First-principles data

formula, symmetry, functional, result
C10H12I2N2, P-1, r²SCAN+rVV10, average Bader volume of C 10.5 Å3; average Bader volume of H 4.9 Å3; average Bader volume of N 12.4 Å3; average Bader volume of I 52.9 Å3
YIrAs, I4_1md, DFT-r2SCAN, average Bader volume of Y 14.8 Å3; average Bader volume of Ir 24.8 Å3; average Bader volume of As 20.6 Å3
BaCrS3, P6_3/mmc, DFT-r2SCAN, average Bader volume of Ba 25.9 Å3; average Bader volume of Cr 8.9 Å3; average Bader volume of S 25.3 Å3
ammonium pentaborate tetrahydrate (NH4B5O6(OH)4·2H2O), Aea2, r²SCAN+rVV10, average Bader volume of N 15.7 Å3; average Bader volume of H 2.0 Å3; average Bader volume of B 1.5 Å3; average Bader volume of O 17.9 Å3
C15H13ClI2N2O3, P-1, r²SCAN+rVV10, average Bader volume of C 9.8 Å3; average Bader volume of H 5.7 Å3; average Bader volume of O 16.1 Å3; average Bader volume of N 11.9 Å3; average Bader volume of I 45.1 Å3; average Bader volume of Cl 30.0 Å3
La4IrAsS2, P2/m, r²SCAN+rVV10, average Bader volume of La 22.4 Å3; average Bader volume of Ir 33.3 Å3; average Bader volume of As 33.4 Å3; average Bader volume of S 29.8 Å3
ScHBr2, P6_3/mmc, r²SCAN+rVV10, average Bader volume of Sc 9.9 Å3; average Bader volume of H 6.6 Å3; average Bader volume of Br 30.3 Å3
SrZnGa3, I4mm, DFT-r2SCAN, average Bader volume of Sr 19.1 Å3; average Bader volume of Zn 19.1 Å3; average Bader volume of Ga 21.3 Å3
Y2FeCoAl4, Amm2, DFT-r2SCAN, average Bader volume of Y 16.1 Å3; average Bader volume of Fe 26.6 Å3; average Bader volume of Co 27.5 Å3; average Bader volume of Al 14.5 Å3
Sr2ZnHfSe5, Cmc2_1, r²SCAN+rVV10, average Bader volume of Sr 19.0 Å3; average Bader volume of Zn 14.1 Å3; average Bader volume of Hf 13.5 Å3; average Bader volume of Se 32.5 Å3
Bi24V2O41, P222, DFT-r2SCAN, average Bader volume of Bi 20.0 Å3; average Bader volume of V 7.4 Å3; average Bader volume of O 14.5 Å3
Ba2PtHfO6, Fm-3m, DFT-r2SCAN, average Bader volume of Ba 21.2 Å3; average Bader volume of Pt 12.0 Å3; average Bader volume of Hf 9.7 Å3; average Bader volume of O 12.2 Å3
C18H16N2O2S2, P-1, r²SCAN+rVV10, average Bader volume of C 9.7 Å3; average Bader volume of H 6.2 Å3; average Bader volume of O 14.5 Å3; average Bader volume of N 14.6 Å3; average Bader volume of S 23.2 Å3
C14H14IN3O2, P-1, r²SCAN+rVV10, average Bader volume of C 10.1 Å3; average Bader volume of H 6.5 Å3; average Bader volume of O 14.0 Å3; average Bader volume of N 12.7 Å3; average Bader volume of I 41.9 Å3
ErPS4, I4_1/acd, DFT-r2SCAN, average Bader volume of Er 15.3 Å3; average Bader volume of P 9.8 Å3; average Bader volume of S 27.4 Å3
Yb(O2)F2, C2/m, r²SCAN+rVV10, average Bader volume of Yb 12.1 Å3; average Bader volume of O 12.4 Å3; average Bader volume of F 12.3 Å3